First-principles data

According to DFT-r2SCAN, an In atom (bonded to 6 O; 3.37 Å from the defect) at an O vacancy (charge +2; the missing O was bonded to 2 In and 1 Ga; nearest metals Ga at 2.0 Å, In at 2.0 Å, In at 2.5 Å, In at 3.4 Å and In at 3.4 Å) in amorphous In-Ga oxide (In:Ga = 2:1) (remark: such values missed their lab check, which had only other elements; a learned potential made the glass) has a quadrupole coupling C_Q of ¹¹⁵In of 109 MHz and a field-gradient asymmetry η of 0.37. At the DFT-r2SCAN level, an In atom (bonded to 4 O; 2.97 Å from the defect) at an O vacancy (charge +2; the missing O was bonded to 2 In and 1 Ga; nearest metals Ga at 2.0 Å, In at 2.5 Å, In at 3.0 Å, In at 3.2 Å and Ga at 3.4 Å) in amorphous indium-gallium oxide (3:1 In:Ga) (remark: such values missed their lab check, which had only other elements; a learned potential made the glass; includes a lasting rearrangement of the glass) shows a quadrupole coupling C_Q of ¹¹⁵In of -243 MHz and a field-gradient asymmetry η of 0.48. At the r2SCAN with semicore states level, an In atom (bonded to 5 O at 2.02 to 2.38 Å) in amorphous 3:2:1 indium-gallium-zinc oxide (defect-free, melt-quenched sample 7) (remark: such values missed their lab check, which had only other elements; a learned potential made the glass) shows a quadrupole coupling C_Q of ¹¹⁵In of 220 MHz. According to LAK on r2SCAN geometries, an In atom (bonded to 5 O; to 6 O without the defect; 2.39 Å from the defect) at an O vacancy (charge +2; the missing O was bonded to 3 In; nearest metals In at 2.3 Å, In at 2.3 Å, In at 2.4 Å, Zn at 3.1 Å and In at 3.6 Å) in amorphous indium-zinc oxide (2:1 In:Zn) (remark: such values missed their lab check, which had only other elements; a learned potential made the glass) has a quadrupole coupling C_Q of ¹¹⁵In of 256 MHz.